Computed values

Q: What does PBEsol give for Ta₂Co₁₂AlGa (I4/mmm, no. 139)?
A: The theoretical band-gap energy is 0.00 eV.

Q: What does HSE06+D3 give for C2H4O2SSe (Pc)?
A: The theoretical band-gap energy is 4.42 eV.

Task: estimate the HSE12s result for CsRbMgPb (Ama2, no. 40).
Answer: theoretical band-gap energy 0.20 eV

Q: What does HISS give for a sheet of WMoS3Se (+2% uniaxial strain in its plane, at right angles to a shortest lattice vector, other dimensions held)?
A: The theoretical band-gap energy is 2.08 eV.

Q: What does r2SCAN give for Pb₃SnCd₂Te₆ (P3m1, no. 156) (remark: doubtful: so small a gap may close between the k-points)?
A: The theoretical band-gap energy is 0.03 eV.

Task: estimate the HSE06 result for Ca₃Hf₂Se₇ (I4/mmm, no. 139).
Answer: theoretical band-gap energy 0.52 eV

Q: What does r2SCAN give for Mg₄Pd₃Cu (Cmcm, no. 63)?
A: The theoretical band-gap energy is 0.00 eV.

Task: estimate the r2SCANh result for V2WO8 (P1) (P1 order with 30% unlike pairs).
Answer: theoretical band-gap energy 2.11 eV

Q: What does r2SCAN give for Ba2SrY3Ag3Al3 (Imm2) (on the lattice of Ba2SrY3Ag3In3)?
A: The theoretical band-gap energy is 0.00 eV.

Q: What does RS-DDH give for RbLiCrO₄ (P31c, no. 159)?
A: The theoretical band-gap energy is 6.18 eV.

Q: What does GLLB-SC give for Rb₂TeBr₂Cl₂I₂ (C2/m, no. 12)?
A: The theoretical band-gap energy is 3.17 eV.

Task: estimate the LDA result for TiMo2AlC2 (P63/mmc).
Answer: theoretical band-gap energy 0.00 eV

Task: estimate the HSE12 result for CaZnPH (R3̄m, no. 166).
Answer: theoretical band-gap energy 1.71 eV

Task: estimate the r2SCAN result for Hf₃SnO₈ (R3̄m, no. 166).
Answer: theoretical band-gap energy 3.37 eV

Task: estimate the LDA result for Sc₃Rh₂Pt (P4/mmm, no. 123).
Answer: theoretical band-gap energy 0.00 eV

Q: What does TM give for ScSb (P2₁3, no. 198)?
A: The theoretical band-gap energy is 0.00 eV.